Calculations on CdRb$_2$CsF$_5$ (space group Immm, #71) with r²SCAN yield a CBM effective mass of 0.51 mₑ.
With r²SCAN+rVV10, we obtain for HoLa$_2$Tl$_3$Se$_6$ (space group C2/m, #12) a CBM effective mass of 0.90 mₑ.